Simulation summary

Calculations on W2VZrN2 (space group Amm2) (with the lattice vectors of ZrTiW2N2) with DFT-HSE06 yield an electronic density of states near the Fermi level (within about 0.2 eV) of 0.453 states/eV per atom.

With HISS, we obtain for ordered Sn0.5Si0.5P (space group I-42d) an electronic density of states near the Fermi level (within about 0.2 eV) of 0.041 states/eV per atom.

Calculations on WGe2 (space group I4/mmm) (-1% uniaxial strain along [110]) with DFT-r2SCAN yield an electronic density of states near the Fermi level (within about 0.2 eV) of 0.217 states/eV per atom, a ⟨v_F⟩ of 4.687 10⁵ m/s, an E_strained − E_unstrained of 1.954 meV per atom and a longitudinal stress in uniaxial tension (+) or compression (−) of -4.106 GPa.

Calculations on GaNiRhZr (space group F-43m) with DFT (LDA) yield an electronic density of states near the Fermi level (within about 0.2 eV) of 0.744 states/eV per atom and a ⟨v_F⟩ of 3.465 10⁵ m/s.

Calculations on VAuS2 (space group R-3m) with TASK yield an electronic density of states near the Fermi level (within about 0.2 eV) of 0.413 states/eV per atom and a ⟨v_F⟩ of 3.949 10⁵ m/s.

With r²SCAN-L, we obtain for MoSiC2 (space group R3m) an electronic density of states near the Fermi level (within about 0.2 eV) of 0.385 states/eV per atom and a ⟨v_F⟩ of 3.014 10⁵ m/s.

Calculations on CuZrTi (space group I4mm) with DFT-r2SCAN yield an electronic density of states near the Fermi level (within about 0.2 eV) of 0.572 states/eV per atom, a ⟨v_F⟩ of 3.444 10⁵ m/s, an orientationally averaged unscreened plasma frequency of 3.393 eV, a basal-plane Drude plasma energy ħω_p of 3.636 eV, an intraband plasma energy for polarisation parallel to the c axis of 2.844 eV and a direction-averaged ρλ of 17.74 10⁻¹⁶ Ω m².

With LDA (VWN), we obtain for LuCuSi (space group P63mc) (+2% biaxial strain in the (0001) plane) an electronic density of states near the Fermi level (within about 0.2 eV) of 0.173 states/eV per atom.

With r²SCAN+D3(BJ)-ATM, we obtain for Ti2NbMg (space group P4/mmm) (on the lattice of Ti2NbIn) an electronic density of states near the Fermi level (within about 0.2 eV) of 1.222 states/eV per atom and a ⟨v_F⟩ of 2.707 10⁵ m/s.

With vdW-DF3-opt2, we obtain for IrMoGe (space group F-43m) (with the lattice vectors of TiIrGe) an electronic density of states near the Fermi level (within about 0.2 eV) of 0.809 states/eV per atom and a ⟨v_F⟩ of 3.438 10⁵ m/s.

Calculations on SrCaPtAu (space group F-43m) with LAK yield an electronic density of states near the Fermi level (within about 0.2 eV) of 0.488 states/eV per atom and a ⟨v_F⟩ of 6.691 10⁵ m/s.

With optB86b-vdW, we obtain for Sc3Co2Ga (space group P4/mmm) an electronic density of states near the Fermi level (within about 0.2 eV) of 0.519 states/eV per atom, a spin polarization P close to the Fermi level of 30.52 % and a largest on-site spin moment of 0.624 μB.

Calculations on SrPAs (space group Cmcm) with MS-B86bl (remark: doubtful) yield an electronic density of states near the Fermi level (within about 0.2 eV) of 0.266 states/eV per atom.

With SOGGA, we obtain for Pt2AgAu (space group P2/m) (+2% biaxial strain in the (001) plane) an electronic density of states near the Fermi level (within about 0.2 eV) of 0.579 states/eV per atom, a ⟨v_F⟩ of 5.355 10⁵ m/s and a half-trace of the in-plane stress tensor (compression negative) of 6.508 GPa.

Calculations on rock-salt niobium carbide (+5.4% shear deformation between [110] and [001]) with DFT-HSE06 yield an electronic density of states near the Fermi level (within about 0.2 eV) of 0.289 states/eV per atom, a ⟨v_F⟩ of 9.985 10⁵ m/s, an E_strained − E_unstrained of 20.12 meV per atom and a shear stress τ of 10.22 GPa.

With DFT-HSE06, we obtain for SnInNi (space group Ima2) (with the lattice vectors of AgInSn) an electronic density of states near the Fermi level (within about 0.2 eV) of 0.496 states/eV per atom.